{"compound": "C15 GdFe2", "method": "r2SCAN", "modulus of rigidity (G) [GPa]": 28, "elastic modulus [GPa]": 77}
{"compound": "(10-1) MgPt2Si2 surface", "space_group": "C2/m, no. 12", "method": "r2SCAN", "surface energy γ [J/m2]": 1.24}
{"compound": "CdCr2SeS3", "space_group": "Imm2", "method": "r2SCAN", "calculated density [g/cm³]": 4.61, "energy relative to competing phases [meV/atom]": 8, "cohesive energy per atom [eV/atom]": 3.74}
{"compound": "CrTi3S6", "space_group": "R-3, no. 148", "method": "r2SCAN", "modulus of rigidity (G) [GPa]": 55, "elastic modulus [GPa]": 128}